Simulation summary

TiVCN [R3m]
functional: PET-OMat-S (machine-learned potential)
volume per atom: 9 Å³ per atom

HfVO4 [P21], spins alternating (010) planes
functional: PBE
volume per atom: 11 Å³ per atom

TiCoNiSi3 [R3m], +1% biaxial strain in the (0001) plane
functional: PBE
volume per atom: 14 Å³ per atom

In3Ga2AlAsN5 [P3m1]
functional: PET-OMAD-S+D3(BJ) (machine-learned potential)
volume per atom: 15 Å³ per atom